First-principles data

Q: What does mBEEF give for the tetragonal HfCoSi (100) surface (#139) (3.7 Å film) (remark: doubtful: it includes the strain energy of another functional's geometry)?
A: The surface energy σ is 2.50 J m⁻².

Q: What does TM give for the hexagonal Mg3Ir2CuIn3 (10-10) surface (#189) (19.8 Å film) (remark: doubtful: it includes the strain energy of another functional's geometry)?
A: The surface energy σ is 1.58 J m⁻².

Task: estimate the PBEsol result for the trigonal NaLiCuF6 (11-20) surface (#149) (5.0 Å film).
Answer: surface energy σ 0.39 J m⁻²

Task: estimate the PBEsol result for the monoclinic Y2Pd2Cu3 (001) surface (#12) (11.8 Å film).
Answer: surface energy σ 1.49 J m⁻²

Q: What does PET-MAD-S 1.6 (machine-learned potential) give for the monoclinic NbMoGe4 (110) surface (#12) (9.3 Å film)?
A: The surface energy σ is 1.58 J m⁻².

Q: What does PET-OMat-S (machine-learned potential) give for the (100) surface of La3Si2C2 (I4/mmm) (5.7 Å film)?
A: The surface energy σ is 1.04 J m⁻².

Task: estimate the PET-MAD-S 1.6 (machine-learned potential) result for the tetragonal Hf2Au3Cu (110) surface (#99) (9.8 Å film).
Answer: surface energy σ 1.43 J m⁻²

Q: What does rev-vdW-DF2 give for the rhombohedral Ti3MoC4 (11-20) surface (#166) (6.1 Å film) (remark: doubtful: it includes the strain energy of another functional's geometry)?
A: The surface energy σ is 3.64 J m⁻².

Q: What does HSE06 give for the monoclinic Pt7Ag5 (100) surface (#10) (5.9 Å film) (remark: doubtful: it includes the strain energy of another functional's geometry)?
A: The surface energy σ is 1.59 J m⁻².

Q: What does PBEsol give for the orthorhombic Hf3TiIn (001) surface (#63) (4.4 Å film)?
A: The surface energy σ is 1.67 J m⁻².

Task: estimate the optB88-vdW result for the tetragonal Ag4TeSe5 (110) surface (#87) (12.3 Å film) (remark: doubtful: it includes the strain energy of another functional's geometry).
Answer: surface energy σ 0.58 J m⁻²

Q: What does vdW-DF-cx give for the hexagonal HfNi6Ge6 (10-11) surface (#191) (11.4 Å film) (remark: doubtful: it includes the strain energy of another functional's geometry)?
A: The surface energy σ is 1.64 J m⁻².